## Y3Zr2Sb3 (P63/mcm)
r²SCAN+rVV10, with independent particles results
film k at 193 nm: 2.49
index of refraction of the film at 193 nm: 1.78

## B-site ordered inverse spinel nickel ferrite (P4122)
r²SCAN+U with the gap of HSE06, with independent particles results
film k at 193 nm: 1.34
index of refraction of the film at 193 nm: 2.04

## YCu3Ru4O12 (Im-3)
r²SCAN, with independent particles results
film k at 193 nm: 0.97
index of refraction of the film at 193 nm: 2.06

## Ni2ZnSi2 (P-3m1)
r²SCAN, with independent particles results
film k at 193 nm: 2.61
index of refraction of the film at 193 nm: 1.86
thickness for OD 3 at 193 nm: 41 nm

## BaPr2NiO5 (Immm)
r²SCAN+U with the gap of HSE06, with independent particles results
film k at 193 nm: 0.43
index of refraction of the film at 193 nm: 2.52

## K3Ca(BO3)2 (P-3m1)
r²SCAN, with independent particles results
film k at 193 nm: 0.07
index of refraction of the film at 193 nm: 1.76

## NaSrZrSbO6 (F-43m)
r²SCAN with the gap of HSE06, with independent particles results
film k at 193 nm: 0.06
index of refraction of the film at 193 nm: 2.61

## Zr6AlO (R-3)
r²SCAN, with independent particles results
film k at 193 nm: 1.96
index of refraction of the film at 193 nm: 1.32
thickness for OD 3 at 193 nm: 56 nm

## strontium orthostannate (Pbam)
r²SCAN with the gap of HSE06, with independent particles results
film k at 193 nm: 0.32
index of refraction of the film at 193 nm: 2.22

## LiInO2 (I41/amd)
r²SCAN with the gap of HSE06, with independent particles results
film k at 193 nm: 0.46
index of refraction of the film at 193 nm: 2.19

## Ni3Sn (Fm-3m)
r²SCAN, with independent particles results
film k at 193 nm: 1.94
index of refraction of the film at 193 nm: 1.98

## Ba4Bi3O10 (I4/mmm)
r²SCAN, with independent particles results
film k at 193 nm: 0.92
index of refraction of the film at 193 nm: 2.26
thickness for OD 3 at 193 nm: 113 nm

## Na3TiSe3 (C2/m)
r²SCAN+rVV10 with the gap of HSE06, with independent particles results
film k at 193 nm: 1.18
index of refraction of the film at 193 nm: 2.00

## LiBi (Fm-3m)
r²SCAN+rVV10, with independent particles results
film k at 193 nm: 1.74
index of refraction of the film at 193 nm: 0.99

## Sc4Cd3Zn (P4/mmm)
r²SCAN, with independent particles results
film k at 193 nm: 2.35
index of refraction of the film at 193 nm: 0.80

## GdIrGa5 (P4/mmm)
r²SCAN, with independent particles results
film k at 193 nm: 2.10
index of refraction of the film at 193 nm: 1.37
thickness for OD 3 at 193 nm: 52 nm

## La3ZnO (Cmcm)
r²SCAN+rVV10, with independent particles results
film k at 193 nm: 1.39
index of refraction of the film at 193 nm: 1.22

## Mn5ZnGa4 (P4/mmm)
r²SCAN, with independent particles results
film k at 193 nm: 2.55
index of refraction of the film at 193 nm: 1.62

## La2Sc2O (P4/mmm)
r²SCAN, with independent particles results
film k at 193 nm: 1.51
index of refraction of the film at 193 nm: 0.98
thickness for OD 3 at 193 nm: 75 nm

## rocksalt cobalt(II) oxide
r²SCAN with the gap of HSE06, with independent particles results
film k at 193 nm: 0.71
index of refraction of the film at 193 nm: 3.31

## D022 vanadium trialuminide
r²SCAN, with independent particles results
film k at 193 nm: 3.26
index of refraction of the film at 193 nm: 1.09
thickness for OD 3 at 193 nm: 33 nm

## Ti4GaSn (P-6m2)
r²SCAN+rVV10, with independent particles results
film k at 193 nm: 2.17
index of refraction of the film at 193 nm: 1.99

## Bi8Se7 (P-3m1)
r²SCAN+rVV10, with independent particles results
film k at 193 nm: 1.36
index of refraction of the film at 193 nm: 0.83

## Ca12MgAg5 (Immm)
r²SCAN, with independent particles results
film k at 193 nm: 1.30
index of refraction of the film at 193 nm: 0.85
thickness for OD 3 at 193 nm: 87 nm